Compound  Space group  Case  Functional  Remark  Result
tetragonal IrPtCo₃Al₅  P4mm, no. 99  -  MACE-MPA-0 (machine-learned potential)  -  V/N 13 Å³/atom
monoclinic C₄S₆  P2₁/c, no. 14  -  DD-RSH-CAM  -  calculated VBM–CBM gap 3.3 eV
rhombohedral ZnInSbTe  R3m, no. 160  -  HSE06 hybrid DFT  -  calculated VBM–CBM gap 0.9 eV
trigonal Co₃FeNi₂  P3m1, no. 156  -  N12  -  DOS near E_F (about ±0.2 eV) 1.240 states/eV per atom; spin polarization ratio near the Fermi energy -61.52 %; largest single-site spin moment (m_max) 2.208 μ_B
NbCo2  P63/mmc  -4.5% biaxial strain in the (10-10) plane, other dimensions held  r2SCAN meta-GGA  doubtful  net magnetization 0.8 Bohr magnetons per atom
alpha-krypton(II) fluoride  -  1 GPa  GLLB-SC  -  calculated VBM–CBM gap 5.7 eV
NbSeS  P3m1  -  MS0  -  DOS near E_F (about ±0.4 eV) 0.516 states/eV per atom
orthorhombic copper dioxide (CuO₂)  Cmcm, no. 63  -  r²SCAN+D3(BJ)  -  cell parameter a 2.946 Å; b-axis lattice constant 9.835 Å; c-axis lattice parameter 3.758 Å; mass density 5.829 g/cc; average distance from each atom to its closest neighbor 1.943 Å; shortest interatomic distance involving Cu 1.940 Å
HfNb3Si2Ge2  Pm  +3.6% shear strain between [001] and [010]  GGA-PBEsol  -  calculated VBM–CBM gap 0.0 eV
rhombohedral WAl₂Mo₂C₅  R3m, no. 160  -  PET-OMAD-S (machine-learned potential)  -  formation enthalpy 0.2 eV per atom
Mo3Al4  I4/mmm  -  SOGGA  -  DOS near E_F (about ±0.2 eV) 0.675 states/eV per atom
tetragonal Pb₂AlBiO₆  I4/m, no. 87  -  SevenNet-0 (machine-learned potential)  -  formation enthalpy -1.4 eV per atom
monoclinic Co₄Al₂Si₃Ge  Cm, no. 8  10 GPa  r2SCAN meta-GGA  -  DOS near E_F (about ±0.2 eV) 0.272 states/eV per atom
WCo4Al5  P4/mmm  -  DFT-LDA  -  net magnetization 0.0 Bohr magnetons per atom
rhombohedral MgVBr₆  R-3, no. 148  biaxially strained by +3% in the (0001) plane, cell otherwise fixed  HSEsol  doubtful: the run may have ended in a false, metastable or unconverged electronic or spin state  calculated VBM–CBM gap 0.0 eV
orthorhombic Mg₂La₃AlO₈  Amm2, no. 38  -  MACE-MPA-0 (machine-learned potential)  -  formation enthalpy -2.9 eV per atom
monoclinic Sn₃PbO₈  Pm, no. 6  (001) in-plane biaxial strain of -2%  CAM-B3LYP  -  calculated VBM–CBM gap 4.8 eV
rhombohedral LiUO₃  R-3c, no. 167  -  SevenNet-l3i5 (machine-learned potential)  -  incompressibility 118 GPa
orthorhombic In₂B₃N₄As  Imm2, no. 44  (001) in-plane biaxial strain of +3%  DFT-LDA  -  calculated VBM–CBM gap 0.0 eV
tetragonal K₅Co₂S₄Br  I4mm, no. 107  -  PET-OMat-S (machine-learned potential)  without LO-TO splitting  ω_max(Γ) 283 cm-1
orthorhombic strontium orthogermanate (Sr₂GeO₄)  Fddd, no. 70  +1.6% [100] uniaxial strain  r2SCAN meta-GGA  -  energy relative to the unstrained structure 1.403 meV/atom; uniaxial stress (tension positive) 1.896 GPa
orthorhombic Ni₄InSn₂Sb  Pmm2, no. 25  -  PET-OMat-S (machine-learned potential)  -  V/N 17 Å³/atom
tetragonal Ba₂Cu₂AsSbF₂  P4mm, no. 99  -  PET-MAD-S 1.6 (machine-learned potential)  doubtful: it relaxed to a cell whose proportions differ from the given one's by over 8%  formation enthalpy -1.9 eV per atom
tetragonal Ba₄Co₄SiGe₃  I4mm, no. 107  (001) in-plane biaxial strain of +1%  PET-OMAD-S (machine-learned potential)  -  V/N 27 Å³/atom